Calculations on tetragonal Ba3MgAg2 (space group P4/mmm) with PET-MAD-S 1.6 (machine-learned potential) yield a bulk modulus of 25 GPa.